Simulation summary

* BaCu2O4 (C2/m): r2SCAN+rVV10 shear modulus 27 GPa, Young's modulus 70 GPa
* SnTaO4 (C2/c): r²SCAN shear modulus 75 GPa, Young's modulus 191 GPa
* hexagonal RbAl6Si2F27 (#187): r²SCAN shear modulus 23 GPa, Young's modulus 58 GPa
* SmNiGa (Pnma): r²SCAN shear modulus 23 GPa, Young's modulus 63 GPa
* HfTi5Bi2 (P4/mmm): r²SCAN shear modulus 59 GPa, Young's modulus 149 GPa
* Y3Zn (Pnma): r²SCAN shear modulus 21 GPa, Young's modulus 55 GPa
* half-Heusler MnNiSb: r²SCAN shear modulus 56 GPa, Young's modulus 144 GPa
* orthorhombic Hf2SnO5 (#29): r²SCAN shear modulus 59 GPa, Young's modulus 142 GPa
* orthorhombic BaLu4Sn4Se (#59): r2SCAN+rVV10 shear modulus 30 GPa, Young's modulus 79 GPa
* SrMgPd (Pnma): r²SCAN shear modulus 21 GPa, Young's modulus 54 GPa
* Nb2Ni5Pd (P21/m): r²SCAN shear modulus 78 GPa, Young's modulus 211 GPa
* tetragonal Zr5Si4 (#92): r²SCAN shear modulus 89 GPa, Young's modulus 220 GPa
* Pt8GaAlGe6 (Pm): r²SCAN shear modulus 66 GPa, Young's modulus 175 GPa
* Pd16S7 (I-43m): r²SCAN shear modulus 35 GPa, Young's modulus 97 GPa
* orthorhombic Ba2Cu5Si2 (#63): r²SCAN shear modulus 25 GPa, Young's modulus 66 GPa
* cubic Mg2RhGa (#225): r2SCAN+rVV10 shear modulus 25 GPa, Young's modulus 69 GPa